## C22H12MnO8 in P-1
r2SCAN+rVV10 results
avg. Bader charge (Mn): 1.64 e
avg. Bader charge (H): 0.17 e
avg. Bader charge (C): 0.29 e
avg. Bader charge (O): -1.27 e

## TaRh₈ in I4/mmm, No. 139
r2SCAN meta-GGA results
avg. Bader charge (Ta): 1.64 e
avg. Bader charge (Rh): -0.20 e

## ZrGeF₆ in Fm-3m, No. 225
r2SCAN meta-GGA results
avg. Bader charge (Zr): 2.90 e
avg. Bader charge (Ge): 1.65 e
avg. Bader charge (F): -0.76 e

## Gd₃Pt₂Tl₃ in P-62m, No. 189
r2SCAN meta-GGA results
avg. Bader charge (Gd): 1.57 e
avg. Bader charge (Pt): -1.56 e
avg. Bader charge (Tl): -0.53 e

## Sc₆Pt₂In in Immm, No. 71
r2SCAN meta-GGA results
avg. Bader charge (Sc): 1.25 e
avg. Bader charge (Pt): -2.62 e
avg. Bader charge (In): -2.26 e

## Rb₂Hg₂PuTe₄ in C2/m, No. 12
r2SCAN+rVV10 results
avg. Bader charge (Rb): 0.79 e
avg. Bader charge (Hg): 0.01 e
avg. Bader charge (Pu): 1.52 e
avg. Bader charge (Te): -0.78 e

## Ti6C4Sb in Cmcm
r2SCAN meta-GGA results
avg. Bader charge (Ti): 1.53 e
avg. Bader charge (C): -1.96 e
avg. Bader charge (Sb): -1.38 e

## C₈H₁₄O₁₀S₂ in P2₁, No. 4
r2SCAN+rVV10 results
avg. Bader charge (C): 0.45 e
avg. Bader charge (H): 0.18 e
avg. Bader charge (O): -1.27 e
avg. Bader charge (S): 3.25 e